First-principles data

formula & case & method & remark & result \\
\hline
one N atom replacing one O atom in a-InGaZnO$_{4}$ cooled at a rate of 270 K ps⁻¹ & O site with nearest neighbors before doping at 1.87 and 1.92 Å (Ga), 2.18 Å (In) and 2.22 Å (Zn), E$_{C}$ − E$_{F}$ = 0, energies referred to ½N$_{2}$ and ½O$_{2}$ & HISS & a learned potential made the glass; not checked against measurements, and a related check on crystals missed; a single hole may be bound too weakly; one site in one model; may include the glass's own relaxation; includes a lasting rearrangement of the glass & formation energy (charge 0) 4.41 eV \\
V_As near the interface of coherently strained In$_{0.5}$Ga$_{0.5}$As on InP(001) & 6.6 Å into the In0.5Ga0.5As from interface 1, at a site bonded to 2 Ga + 2 In, Fermi level at the VBM of In0.5Ga0.5As, against grey As & HSE & one site in one model; not checked against measurements & formation energy (charge +3) 2.64 eV; formation energy (charge +2) 2.67 eV; formation energy (charge +1) 2.12 eV; formation energy (charge 0) 2.90 eV; formation energy (charge -2) 4.75 eV \\
CHC on Al/Co-terminated CoAl(110) with 6.6 preadsorbed O atoms/nm² & periodic surface cell of 0.91 square nanometres & r2SCAN+rVV10//rev-vdW-DF2 & the same calculation in rev-vdW-DF2 missed its lab check on clean surfaces; the energy of spin polarization is rev-vdW-DF2's; the slab's lower magnetic state isn't used & formation energy (against CH4(g) and H2(g)) 2.40 eV; change in adsorption energy from the clean surface (positive if weaker) -0.19 eV \\
V_Ge near the SiO$_{2}$/Si$_{0.75}$Ge$_{0.25}$(110) interface with Si$_{0.75}$Ge$_{0.25}$ coherently strained to Si & 4.6 Å into the Si0.75Ge0.25 from interface 2, at a site bonded to 4 Si, Fermi level at the VBM of Si0.75Ge0.25, against Ge & r²SCAN & one site in one model; not checked against measurements & formation energy (charge -2) 3.86 eV \\
interstitial O in amorphous In2O3 & at a site where it rests at charge 0 as a peroxide ion, with O bonded to In at 2.16 Å, In at 2.22 Å, and O bonded to In at 2.11 Å, In at 2.33 Å, In at 2.53 Å, Fermi level at the conduction band minimum, against ½O2 & HISS & a learned potential made the glass; not checked against measurements, and a related check on crystals missed; one site in one model & formation energy (charge -2) -1.55 eV \\
W(CH$_{3}$)(CH) on W(110) & - & RPBE//rev-vdW-DF2 & the same calculation in rev-vdW-DF2 missed its lab check & formation energy (against W(s), CH4(g) and H2(g)) 1.90 eV \\
Ge_Hf near the a-HfO$_{2}$/a-SiO$_{2}$ interface & 0.1 Å into the amorphous HfO2 from interface 2, at a site bonded to 7 O, Fermi level at the VBM of amorphous HfO2, against Ge and hcp Hf & r²SCAN & one site in one model; not converged with the cell's size; not checked against measurements & formation energy (charge +1) 7.37 eV \\
H_i near the m-ZrO$_{2}$(001)/a-SiO$_{2}$ interface & 1.5 Å from interface 1 on the amorphous SiO$_{2}$ side, Fermi level at the monoclinic ZrO$_{2}$ VBM, H$_{2}$ molecules as reference, 1 O neighbours (q = +1), 1 Si neighbours (q = -1) & HISS & one site in one model; includes a wider rearrangement of the stack; not checked against measurements & formation energy (charge -1) 5.30 eV \\
CNH* on Al/Cu-terminated θ-CuAl$_{2}$(101) & - & optB88-vdW//rev-vdW-DF2 & the same calculation in rev-vdW-DF2 missed its lab check & formation energy (against CH4(g), NH3(g) and H2(g)) 2.05 eV \\
near-interfacial V_Si center in a Si$_{4}$O$_{5}$N$_{2}$-on-Si(001) stack & 4-fold Si-coordinated site in Si, 3.4 Å away from interface 1, E$_{F}$ = E$_{V}$(Si), μ from elemental Si & HISS & one site in one model; a nearby site is lower; a lower state of another sort isn't counted; not checked against measurements & formation energy (charge +2) 4.50 eV; formation energy (charge +1) 4.44 eV; formation energy (charge -1) 5.71 eV \\
Pt(CH3)Cp adsorbed on Pt(111) & - & RPBE//rev-vdW-DF2 & the same calculation in rev-vdW-DF2 missed its lab check; an adsorbate's ring lies on the surface, and has nearly left its metal & formation energy (against Pt(s), CH4(g) and H2(g)) 7.42 eV \\
CH$_{2}$CHCH$_{2}$ adsorbed on the Al/Ir-terminated (110) surface of IrAl precovered with Al at 3.9 nm⁻² & periodic surface cell of 1.02 square nanometres & rev-vdW-DF2 & this method missed its lab check on clean surfaces & formation energy (against CH4(g) and H2(g)) 1.56 eV; change in adsorption energy from the clean surface (positive if weaker) -0.36 eV \\